First-principles data

compound  symmetry  system  method  result
MgScRhPt  P-42m  -  AM05  density of states within about 0.4 eV of the Fermi level 0.369 states/eV per atom
monoclinic Ti₄GaGe₇  C2  neutral Ga on the Ge site (site 5 of 5), 48-atom supercell  AM05  density of states within about 0.4 eV of the Fermi level 0.306 states/eV per atom
tetragonal Pu₃Al  P4mm  Sn-for-Al substitution, 1 out of 8  TASK  density of states within about 0.4 eV of the Fermi level 1.871 states/eV per atom; spin polarisation near the Fermi level -1.66 %; net spin moment of the cell 0.286 μB; largest spin moment on one atom 5.057 μB
orthorhombic HfNiGe  Pnma  -  r2SCAN  density of states within about 0.4 eV of the Fermi level 0.349 states/eV per atom